Task: estimate the PET-MAD (a learned potential) result for O hopping along O-Si⁴⁺-O in amorphous SiO2, model A (around 124: Si-O-Si 156° and 129°).
Answer: energy difference for the hop (final minus initial) -0.365 eV and migration energy barrier 1.29 eV

Task: estimate the PET-MAD (a learned potential) result for Ge migrating along the Si⁴⁺-O-Si⁴⁺ bridge in amorphous SiO2 (model G, site 2, Si-O-Si bond angle 119°).
Answer: energy difference for the hop (final minus initial) -0.133 eV and migration energy barrier 0.16 eV

Q: What does HSE06 (CP2K, on relaxed structures) give for B hopping along Si⁰-Si³⁺-O at a rough Si(001)/SiO2 interface (entry 19: Si-Si 2.35 Å, Si-O-Si 140°)?
A: The energy difference for the hop (final minus initial) is 1.24 eV and the migration energy barrier is 2.31 eV.

Q: What does HSE give for Si diffusion via the O–Si⁴⁺–O path around site 25 in a-SiO2 model E (∠Si–O–Si = 120° and 124°, strain ε = +1.5%)?
A: The energy difference for the hop (final minus initial) is 0.516 eV and the migration energy barrier is 1.63 eV.

Task: estimate the HSE result for C migration along the NH–Si⁴⁺–NH path (each NH replacing O) at the Si(001)/SiO2 interface under -3.0% strain (model A, around site 4, Si–O–Si angles of 126° and 162°).
Answer: energy difference for the hop (final minus initial) 1.92 eV and migration energy barrier 3.64 eV

Task: estimate the HSE06 (CP2K, on relaxed structures, test path: True) result for O hopping along Ge(for Si³⁺)-CH2(for O)-Si⁴⁺ in amorphous SiO2 with an oxygen vacancy (across 38: Si-O-Si 148°).
Answer: energy difference for the hop (final minus initial) -0.416 eV and migration energy barrier 1.39 eV

Task: estimate the PET-MAD (a learned potential) result for the C hop via O-Si⁴⁺-O (Si(001)/SiO2 interface, model A, around site 31, ∠Si-O-Si 161°/148°, strain -2.5%).
Answer: energy difference for the hop (final minus initial) -0.298 eV and migration energy barrier 1.69 eV

Q: What does PET-MAD (a learned potential) give for N hopping along O-Si⁴⁺-O at a Si(001)/SiO2 interface, model B (around 10: Si-O-Si 137° and 121°)?
A: The energy difference for the hop (final minus initial) is 0.645 eV and the migration energy barrier is 2.04 eV.